Compound	Symmetry	Case	Theory	Result
orthorhombic AuV$_2$S$_4$	Imm2	neutral point defect $\mathrm{v_{S}}$ (4-fold site), 35-atom supercell	DFT-PBEsol	DOS within ~0.4 eV of E$_F$ 0.566 states/eV per atom; near-E$_F$ spin polarization -2.14 %; net μ$_{spin}$ per cell 0.537 μB; largest local magnetic moment (spin contribution) 0.183 μB
YVO3	Pnma	H substituting for O (4-fold site), 1 in 24	r2SCAN+D3(BJ)	net μ$_{spin}$ per cell 17 μB; largest local magnetic moment (spin contribution) 1.778 μB
rhombohedral Zn$_5$HgS$_4$Te$_2$	R3	point defect $\mathrm{Sb_{S}}$ (site 1 of 2), 1 of 8 replaced	DFT (LDA)	calculated electronic gap between occupied and empty levels 0.000 eV
NiScMg	-	thin film exposing the (001) face, about 8 Å thick, orientation given in the ordered crystal's axes, with indium in place of the outermost magnesium	PBEsol+DMFT	largest long-lived d-shell local moment in the paramagnetic state 0.041 μB; maximum equal-time d-shell moment 0.997 μB; quasiparticle mass renormalization 1.062
orthorhombic Ag$_2$RbCl$_3$	Immm	(100) surface, thickness t = 8.5 Å	hybrid DFT (HSE06)	IP 6.2 eV
MgZn2SSe2	Imm2	(100) surface, 9.9 Å film	DFT (r2SCAN)	calculated E$_g$ 2.7 eV
hexagonal GaMo$_4$GeC$_2$	P$\bar{6}$m2	-	DFT (r2SCAN)	atomic volume 13 Å³/atom
monoclinic TiHfK$_2$S$_4$	P2/m	-	DFT (r2SCAN)	atomic volume 21 Å³/atom